DFT results

According to HSE06 hybrid DFT, the (10-10) surface of Pb3SnS4 [R-3m] (4.8 Å film) has an electron affinity of 3.95 eV.

At the rVV10 level, the (11-20) facet of Rb2K2BeAs2 [R-3m] (14.2 Å thick film) shows an electron affinity of 2.70 eV.

According to r2SCAN meta-GGA, the (100) facet of NaSr3Sb2H [Immm] (4.7 Å thick film) has an electron affinity of 1.36 eV.

At the HSE06 hybrid DFT level, the (010) facet of MgSbSe2I [C2/m] (8.1 Å thick film) shows an electron affinity of 3.84 eV.